Al5S8 (F-43m), (001) surface, 14.7 Å film
functional: r²SCAN
workfunction: 6.17 eV

Au$_4$Ag$_2$Pt$_9$ (P-1)
functional: r²SCAN
remark: doubtful: it includes the strain energy of another functional's geometry
ΔE$_f$: 0.01 eV per atom

4H-SiC (P63mc), (10-10) surface, 10.7 Å film, hydrogen-capped
functional: r²SCAN
E$_{vac}$ − E$_{VBM}$: 5.17 eV

In$_6$P$_2$AsSb$_3$ (Pm)
functional: mBEEF
theoretical HOMO-LUMO gap: 0.000 eV

HfSiC$_2$ (P-4m2), neutral interstitial Li atom, 32-atom cell, chemical potentials of the pure elements
functional: TPSS
remark: doubtful: it includes the strain energy of another functional's geometry
defect formation energy: -0.11 eV

NbNiO$_4$ (C2/m)
functional: r²SCAN
minimum atomic pair distance r$_{min}$: 1.784 Å

SnSiO$_4$ (Cmmm)
functional: DD-r2SCANH
theoretical width of the largest electronic gap close to E$_F$: 5.619 eV
theoretical HOMO-LUMO gap: 5.619 eV

rocksalt InP, Te at the In position, site fraction 1/27
functional: r2SCAN+SOC
remark: doubtful
density of states N(E) averaged over approximately E$_F$ ± 0.4 eV: 0.362 states/eV per atom